Calculated properties

tetragonal Au2InSc3 in P4/mmm, No. 123 was studied in r2SCAN, where its average volume per atom equals 20.5 Å³/atom. Within HSE06, hexagonal Ni3Ta4 in P6/mmm, No. 191 is found to have an average volume per atom of 14.6 Å³/atom. tetragonal AgAuNi6Zn4 in I4/mmm, No. 139 (lattice parameters set to Pd6AgAuZn4 values) was studied in PBEsol, where its N(E) within ~0.4 eV of EF equals 0.825 states/eV per atom. RuPdNi2B2 in Fmm2 was studied in r2SCAN, where its heat of formation equals -0.05 eV/atom. Within r2SCAN, tetragonal CoFePd6 in P4/mmm, No. 123 is found to have an elastic stiffness constant C13 of 151.9 GPa, an elastic stiffness constant C33 of 240.3 GPa, an elastic stiffness constant C44 of 89.02 GPa, a largest local spin magnetic moment μ_spin of 3.590 μB, an orbital magnetic moment of the most magnetic element of 0.053 μB and a ν_VRH of 0.340. Within r2SCAN, tetragonal Co2Fe5Pd in I-4m2, No. 119 (remark: doubtful: it includes the strain energy of another functional's geometry) is found to have a heat of formation of -0.03 eV/atom. tetragonal Ag9NiTa2 in I4/mmm, No. 139 (I4/mmm ordering, 67% unlike pairs) was studied in EV93 (remark: doubtful: a missing or small moment may come from starting with too little spin, or none), where its magnetic moment per atom equals 0.00 μ_B/atom. Within LDA (VWN), hexagonal MoNb2S8Ta in P-6m2, No. 187 is found to have a calculated band gap of 0.00 eV.